HfZr5Ga3O3 in Cm, No. 8 by DFT-r2SCAN → mean distance from Hf to its 3 nearest neighbours 2.278 Å, mean distance from Zr to its 3 nearest neighbours 2.327 Å
chalcopyrite-type CuPN2, -3.6% [001] uniaxial strain, lateral dimensions fixed by DFT-r2SCAN → lowest optical phonon at the zone centre (negative if imaginary) 119.4 cm⁻¹, mean electronic relative permittivity 6.024, long-wavelength refractive index (mean over directions) 2.454, birefringence (extraordinary less ordinary index) -0.052